Simulation summary

[r²SCAN+rVV10] GeLa₄S₂Sb (P2/m): density of states at the Fermi level = 0.30 per eV per atom
[r²SCAN] CuPSiTi (P4/nmm): ε2^inter(3 eV) = 17, ε2^inter(5 eV) = 14
[r²SCAN+rVV10] MgMnSe₂ (Pna2₁): K0 = 53 GPa
[r²SCAN] ScNiRu (Imma): ε2^inter(3 eV) = 15, ε2^inter(5 eV) = 8.4
[r²SCAN] Ag₂InRh (P4/mmm): ρ × λ (worst axis) = 29.1 ×10⁻¹⁶ Ω m²
[r²SCAN] Ca₅Mg₆Sr (Cmmm): unscreened intraband plasma energy = 5.03 eV, smallest eigenvalue of the unscreened plasma frequency tensor = 4.79 eV, energy of the lowest plasmon mode = 9.61 eV, localized surface plasmon resonance quality factor −ε1/ε2 at 633 nm = 0.60, αs (opaque sample) = 31 %, luminous transmittance T_lum for a 10 nm thin film = 40 %
[r²SCAN+U+rVV10] Fe2CrI8 (Cm): electron occupation of the 3d subshell per iron atom = 6.2, Fe 3d-band center vs. VBM (occupied states) = -4.85 eV, electron occupation of the 3d subshell per chromium atom = 4.7, Cr 3d-band center vs. VBM (occupied states) = -2.59 eV, electron occupation of the 5p subshell per iodine atom = 5.3, I 5p-band center vs. VBM (occupied states) = -1.98 eV
[r²SCAN] Au₃In₂Pd₃ (Pmmm): DOS(EF) (with SOC) = 0.34 per eV per atom
[r²SCAN] Al₅FeRu₄ (P4/mmm): density of states at the Fermi level = 0.53 per eV per atom
[r²SCAN] Cr₂Ir₃Rh₃ (P-6m2): rhodium electric field gradient (Vzz) = 2.83 ×10²¹ V/m², η of the EFG at Rh = 0.88
[r²SCAN] Mg₄N₄Zr (P-1): bulk/shear modulus ratio = 2.00, longitudinal sound velocity vL = 7.32 km/s, vt = 4.01 km/s, average acoustic velocity = 4.47 km/s, Debye temp. = 569 K, minimum lattice contribution to the thermal conductivity = 1.6 W/mK
[r²SCAN] O₂Pb (I4₁/amd): Bader partial charge averaged over Pb sites = 2.19 e, Bader partial charge averaged over O sites = -1.09 e